Simulation summary

| Compound | Space group | Case | Theory | Remark | Change in boron 1s binding energy from its perfect-crystal value [eV] |
|---|---|---|---|---|---|
| BN | F-43m | C on N's site next to S on N's site, charge 0, atom: B with 1 C at 1.54 Å, 2 N at 1.55 Å and 1 S at 1.78 Å, 1.5 Å from the defect | PBEsol ΔSCF on r²SCAN geometries | such values missed their lab check, which had only other elements | -1.31 |